According to PBE0-D3(BJ) on r2SCAN+rVV10 geometries, the reaction In-O + H2O → In-OH + H-O of one molecule with one In-O bond in glassy InGaZnO4 (at one 2.27 Å bond picked as typical, with the attacked In bonded to 6 O, and the leaving O to 2 Ga, 1 Zn and 1 In at angles of 95°, 96° and 96° to the bond) (remark: barely checked against measurements; a learned potential made the glass; other bonds change too; probably about 0.2 eV too low, to judge by coupled cluster on molecules; the search is unsure in glasses with a metal; includes the molecule's move from another atom, where it may react more easily; the attacked bond doesn't fully break; a higher saddle may lie on the way) has a reaction barrier measured from the molecule's most stable state beside the bond of 1.05 eV.